amorphous In-Ga-Zn-O (In:Ga:Zn = 2:3:1), Ga atom (with a share of the trapped electrons; neighbours O at 1.87, 1.88 and 1.95 Å; nearest metal In at 2.68 Å; 1.64 Å from the defect) at an O vacancy (charge 0; the missing O was bonded to 1 In and 2 Ga; nearest metals Ga at 1.6 Å, In at 1.7 Å, Ga at 2.2 Å, Zn at 2.9 Å and In at 3.1 Å) by r²SCAN (remark: such values missed their lab check; a learned potential made the glass) → ⁷¹Ga quadrupole coupling C_Q (eQV_zz/h) 17.3 MHz, η (EFG) 0.72
interstitial O in amorphous InGaZnO₄ (cooling rate of 270 × 10¹² K/s), at a site where it rests at charge 0 as a peroxide ion, with O bonded to Ga at 1.84 Å, Zn at 2.01 Å, and O bonded to In at 2.13 Å, Fermi level at the conduction band minimum, against ½O2 by HSE06 (remark: a learned potential made the glass; not checked against measurements, and a related check on crystals missed; one site in one model) → energy of formation for charge state -2 -1.17 eV
a-LaAlO₃, reaction La-O + H2 → La-H + H-O of one molecule with one La-O bond, one representative scissile bond (2.64 Å), attacked La centre bound to 7 O, leaving-group O bound to 2 Al and 1 La at 92° and 113° to the scissile bond by PBE0-D3(BJ) on r2SCAN+rVV10 geometries (remark: a learned potential made the glass; the attacked bond doesn't fully break) → computed gamma-point energy gap of the simulation cell at the TS geometry 4.87 eV, computed supercell band gap at Γ in the product state 5.46 eV
elementary step N₂H₄* → 2NH₂* on the Rh(100) surface by r2SCAN+rVV10//rev-vdW-DF2 (remark: not checked against measurements) → ΔE_rxn (species adsorbed separately) -2.01 eV
gaseous CpH, name: cyclopentadiene by G0W0@ωB97X-D3(BJ)//ωB97X-D3(BJ) → vertical ionization energy from occupied level 7 (counted from the HOMO, degenerate levels as one) 17.3 eV, vertical ionization energy from occupied level 8 (counted from the HOMO, degenerate levels as one) 17.8 eV, vertical ionization energy from occupied level 9 (counted from the HOMO, degenerate levels as one) 18.4 eV
non-crystalline In-Ga oxide of metal composition In:Ga = 1:5, In atom (bonded to 5 O; 3.21 Å from the defect) at an O vacancy with one H 2.2 Å away (charge -1; as H on metal; the missing O was bonded to 3 Ga; the metals nearest to the vacant site are Ga at 1.5 Å, Ga at 1.6 Å, Ga at 2.2 Å, In at 3.2 Å and Ga at 3.4 Å) by r²SCAN (remark: such values missed their lab check, which had only other elements; a learned potential made the glass; metals trap two of the electrons, and in HSE06 such forms are almost never as stable as charge +1; the sign means little, as η is near 1) → quadrupole coupling constant C_Q of ¹¹⁵In -271 MHz, η (EFG) 0.90
fluorinated ZnO(101̄0) surface of wurtzite, 11.9 F per nm², surface Zn atom (bonded to F and 2 O, and to Cl of the adsorbate; 1.0 Å below the adsorbate-free surface's top heavy atom) beside reacted BCl3 (split into BCl2 (on O) and Cl (on Zn)), 0.75 nm⁻² coverage by HSE06 ΔSCF on r2SCAN+rVV10 geometries (remark: its lab check passed, but had no case like this; the surface is metastable, as it has a lower form; other products may be lower) → ΔBE(Zn 2p3/2) vs. the substrate peak 0.87 eV
first transition state for Si-N bond cleavage by HF with H₃O⁺ in the SiCN cluster model SiF₃-N(CH₃)₂ in water, 3 further explicit waters, etchant at 1 mol/L, its parts already together, associative path; at this point: Si-F forms and 2 H transfers by ωB97M-V/SMD//B3LYP-D4 → WBI of the Si–N bond to the leaving group 0.62, intrinsic atomic orbital (IAO) charge on the Si center 2.13 e, intrinsic atomic orbital (IAO) charge of the departing nitrogen -0.55 e, forming-bond Si–F Wiberg index 0.03
amorphous In-Ga-Zn oxide (In:Ga:Zn = 1:4:1), Ga atom (neighbours O at 1.79, 1.83 and 1.83 Å; H at 1.76 Å; nearest metal Ga at 3.16 Å; 1.76 Å from the defect) at an O vacancy holding one H (charge +1; as H on metal; the missing O was bonded to 3 Ga; nearest metals Ga at 1.8 Å, Ga at 2.0 Å, Ga at 2.5 Å, Ga at 3.4 Å and In at 3.6 Å) by LAK ΔSCF on r2SCAN geometries (remark: not checked against measurements; a learned potential made the glass; without the cell's charged background, about 0.2 eV higher per unit of positive charge) → XPS chemical shift ΔEb of the Ga 2p level relative to its mean in the defect-free film 0.33 eV
bare non-crystalline Al₂O₃, surface Al atom (bonded to 4 O, and to F of the adsorbate; 1.1 Å below the adsorbate-free surface's top heavy atom) beside reacted WF6 (split into F5W (on Al and O) and F (on Al)), 0.90 nm⁻² coverage by r2SCAN+rVV10 (remark: one small patch, and a learned potential made the glass; other products may be lower) → shortest Al–O bond 1.80 Å, distance from Al to its farthest bonded O neighbor 1.89 Å, r(Al_surf–F_ads) 1.71 Å
single Ge vacancy in the near-interface region of GeO₂ on (001)-oriented Ge, Ge side of interface 1, 5.1 Å in, site bound to 4 Ge by r²SCAN (remark: one site in one model; a nearby site is lower; a lower state of another sort isn't counted; not converged with the cell's size; the same calculation in HSE06 missed its lab check) → effective Hubbard correlation energy U of the defect at charge -3 0.17 eV
structurally distorted (100)-oriented cubic TaN with a bare surface, Ta atom (bonded to 5 N, and to N of the surface) of intact adsorbed Ta(NMe2)5, 0.65 nm⁻² coverage by PBEsol ΔSCF on r2SCAN+rVV10 geometries (remark: not checked against measurements; the thin slab distorts; the surface is metastable, as it has a lower form; partly dissociated, with a bond stretched by over 18%; the slab is probably too thin, so it may be 0.4 eV off; less sure for a transition metal in a compound) → core-level Ta 4f7/2 binding-energy shift (relative to Ta bonded to 5 N in gaseous Ta(NMe2)5, after adding the adsorbate-free surface's work function) -1.25 eV
amorphous Si₃N₄ surface terminated with 4.3 NH₂ and 4.3 NH groups per nm², band of the Si-N stretch of NH2 bonded to Si (2 modes per cell) at the reacting site after the step N-H* + Hf(NMe2)4 → N-Hf(NMe2)3* + HNMe2, cell area 1.2 nm² by rev-vdW-DF2 (remark: such values missed their lab check in r2SCAN+rVV10; one small patch, and a learned potential made the glass; the product may have lower forms) → intensity-weighted mean harmonic frequency 797 cm-1
AlN (aluminum nitride), complex of a substitutional titanium impurity at the aluminum site and hydrogen in an interstitial position, total magnetization (μB): 1 for q = +1, 0 for q = 0, metastable minimum for q = 0 by DD-r2SCAN (remark: one charge is never the lowest (negative U); a lower electronic state was found) → mass-weighted lattice relaxation ΔQ between the +1 and 0 charge states 1.96 amu^½ Å, largest atomic displacement between the +1 and 0 charge states 0.21 Å
HfO₂ on Al₂O₃ (both amorphous), O atom (bonded to 3 Al at 1.76 to 1.95 Å; 3.8 Å from the defect's centre; 5.6 Å into the amorphous Al2O3 from the interface) at interstitial H (charge +1; 4.9 Å into the amorphous Al2O3 from the interface) in a stack by HSE06 (remark: one small model of the interface) → ground-state IAO charge of O -0.89 e
interstitial O atom in the vicinity of the a-HfO₂/a-SiO₂ interface, host a-HfO₂, depth from interface 1: 6.0 Å, bonded neighbors: 2 O at q = +2, 3 Hf at q = -2 by HSE06 (remark: one site in one model; includes a wider rearrangement of the stack; the defect moves or rebonds away from this site; not converged with the cell's size; its depth differs with its charge; this method missed its lab check) → (0/-2) charge transition level above the VBM of amorphous HfO₂ 1.47 eV, CTL (0/-2) depth below the a-HfO₂ CBM 4.08 eV, (0/-2) charge transition level above the VBM of amorphous SiO₂ 2.20 eV, CTL (0/-2) depth below the a-SiO₂ CBM 5.27 eV
gaseous Mo(SiH3O)2(acac)2, acac: acetylacetonate by ωB97X-D3(BJ) → total dipole moment 5.29 D
amorphous In-Ga-Zn-O (In:Ga:Zn = 2:1:3), In atom (bonded to 4 O and 1 H; to 5 O without the defect; 1.88 Å from the defect) at interstitial H (charge -1; as H on metal; nearest metals Zn at 1.7 Å, In at 1.9 Å, Zn at 2.9 Å, Zn at 3.4 Å and Ga at 3.5 Å) by r²SCAN (remark: not checked against measurements; a learned potential made the glass; usually not the lowest form at this charge; includes a lasting rearrangement of the glass; without the cell's charged background, about 0.2 eV higher per unit of positive charge; with the core hole its sign may differ) → In 1s binding energy shift in the initial-state approximation, relative to the In mean in the pristine film 0.23 eV, initial-state contribution to the In 1s binding energy shift, referenced to the same atom with no defect present 0.30 eV
hydrolysis of the Ge-Ge bond in Ge(OH)F₂-GeH₃ (a cluster model of germanium) in aqueous solution, 3 additional explicit water molecules, pure water, associative mechanism by PBE0-D3(BJ)/SMD//B3LYP-D4 (remark: this method missed its lab check; ωB97M-V's barriers for Ge and SiGe are far above those from measured etch rates) → Gibbs free energy barrier at 25 °C (largest rise from the reactants or any preceding minimum) 170.0 kJ/mol, log10 of the Eyring rate constant per bond (s⁻¹) in pure water at 25 °C -17.0
α-quartz silicon dioxide, complex of a substitutional germanium impurity at the silicon site and a substitutional sulfur impurity at the oxygen site, charge -1, spin 1/2, about C1 symmetry, nucleus: O with 1 Si at 1.59 Å and 1 Ge at 1.81 Å, 1.81 Å from the atom with the most spin by HSE06 (remark: a lower, rearranged state exists) → p contribution to the site's PAW-sphere spin magnetisation 0.020 electrons
gaseous RhCl(CO), name: carbonylchlororhodium by G0W0@ωB97X-D3(BJ)//ωB97X-D3(BJ) (remark: not checked against measurements; a ground state's spin is unsure) → vertical ionization energy from occupied level 1 (counted from the HOMO, degenerate levels as one) 9.7 eV, vertical ionization energy from occupied level 2 (counted from the HOMO, degenerate levels as one) 10.0 eV, vertical ionization energy from occupied level 3 (counted from the HOMO, degenerate levels as one) 10.3 eV, vertical ionization energy from occupied level 4 (counted from the HOMO, degenerate levels as one) 10.6 eV, vertical ionization energy from occupied level 5 (counted from the HOMO, degenerate levels as one) 11.6 eV, vertical ionization energy from occupied level 6 (counted from the HOMO, degenerate levels as one) 11.6 eV
HfO₂ (hafnia) (Pca2₁), substitutional tungsten impurity at the hafnium site, total magnetic moment 1 μB for q = -3 and 0 μB for q = -4 by DD-r2SCAN (remark: such barriers missed their lab check, and real ones can be far lower) → Eb,n (classical, CC diagram, q = -3 before capture) 0.01 eV, Marcus barrier for electron capture in charge state -3 0.01 eV
the aqueous cleavage of the Si-O bond of Si(OH)3-OH by water (helped by NH4⁺), 3 further explicit waters, etchant at 1 mol/L, associative path by ωB97M-V/C-PCM//B3LYP-D4 (remark: this method missed its lab check) → Gibbs free energy barrier at 25 °C (largest rise from the reactants or any preceding minimum) 101.4 kJ/mol, log10 of the reaction rate per bond in 1/s from the Eyring equation at 25 °C with 1 M etchant -5.0
HfZrO4 (Pc), Si on Hf's site next to a vacancy of Hf, polar orthorhombic phase, Hf and Zr in alternate (001) planes, charge -4, C1 symmetry, local vibrational mode: the 2nd highest of 3, mainly a stretch of O-Si by r²SCAN → mode kinetic energy fraction on O at 1.65 Å from the defect's Si 0.56, KE(defect Si)/KE(mode) 0.31, mode kinetic energy fraction on O at 1.66 Å from the defect's Si 0.03
bare Ir(111), band of the C-H stretch of CH3 bonded to N (the higher in wavenumber of 2 such; 2 modes per cell) at the reacting site before the step SiMe3* → SiMe2* + Me* (earlier: SiMe3(NMe2) dissociates at its bond to NMe2), 1.0 nm² cell by rev-vdW-DF2 → average bond length for the stretching mode 1.105 Å
rutile germania (P4₂/mnm), substitutional cobalt impurity at the germanium site, total magnetic moment 1 μB for q = 0 and 0 μB for q = -1 by HISS (remark: such values missed their lab check) → vertical emission energy for radiative electron capture at charge state 0 2.90 eV, optical ionization energy (vertical) for electron detrapping from charge -1 4.45 eV, Eem for hole capture at q = -1 (vertical, if radiative) 0.59 eV, E_abs for hole photoemission to the valence band from q = 0 (vertical) 2.14 eV
perovskite SrZrO3 with 1 Bi for Sr and 1 Li for Sr in 8 formula units, lowest arrangement found, stress-free, space group Pm, pseudocubic axes a ≤ b ≤ c, single domain at 0 K and fixed strain by r2SCAN+rVV10 with PBEsol's Born charges and ε∞ (remark: not checked against measurements; another form of the cell is lower in this method; the cell is polar, so this may be a frozen ferroelectric's response) → dielectric constant along c between fields of ±1 MV/cm 46.4, electric polarisation induced by a 1 MV/cm field in the less polarisable sense of the c axis 3.75 μC/cm2, dielectric energy density at 1 MV/cm along the stiffer of the ±c directions 1.86 J/cm³, field-induced polarization at 1 MV/cm along c (softer field polarity) 4.28 μC/cm2, stored energy density at 1 MV/cm along c (softer field polarity) 2.21 J/cm³
the aqueous cleavage of the Si-N bond of Si(NH2)3-NH2 (a cluster model of silicon nitride) by OH⁻, 2 further explicit waters, etchant at 1 mol/L, associative path by B3LYP-D4/C-PCM (remark: this method missed its lab check; ωB97M-V's Si-N barriers are far below those from measured etch rates) → Gibbs free energy rise ΔG (25 °C, between the two barrier-defining points of ωB97M-V) 82.2 kJ/mol
5-coordinated surface site of CrF₃ (011̄2), vacancy left by removing a top Cr atom (originally bonded to 5 F) and 3 F, 1.27 nm² surface cell by rev-vdW-DF2//r2SCAN+rVV10 (remark: not checked against measurements; includes a rearrangement of the surface; its electronic state is in doubt) → change in energy once the other metal atoms can change sites -1.21 eV
polar orthorhombic (Pca21) HfO2 with Gd on 6.25% of the cation sites and compensating vacancies on 1.56% of the O sites, (001) film at +1% biaxial strain, one quasi-random Hf30Gd2O63 cell, uniform polarization reversal through the tetragonal structure by LDA (remark: not checked against measurements; the tetragonal structure is no minimum here, so the path may pass by others) → polarization switching barrier 68.0 meV per formula unit, energy of the switched state relative to the initial state, with the dopant sites unchanged 20.1 meV per formula unit, ½ΔP on switching, c-axis component 49.0 μC/cm2
Ga-doped m-ZrO₂ (P21/c), 6.25 cat% Ga, with 1.56% compensating O vacancies, epitaxially strained to the (001) plane of the polar phase at 0% biaxial strain, in its own lowest-energy orientation, single Zr₃₀Ga₂O₆₃ SQS by r2SCAN+rVV10 (remark: not checked against measurements) → energy relative to the polar o-phase (Pca2_1) film -20.0 meV per formula unit
the fifth transition state in the aqueous cleavage of the Si-N bond of Si(SiH3)2(NH2)-NHSiH3 (a cluster model of silicon-rich nitride) by HF2⁻, 3 further explicit waters, etchant at 1 mol/L, associative path; at this point: Si-N breaks by ωB97M-V/SMD//B3LYP-D4 → WBI of the Si–N bond to the leaving group 0.19, intrinsic atomic orbital (IAO) charge on the Si center 1.20 e, intrinsic atomic orbital (IAO) charge of the departing nitrogen -0.96 e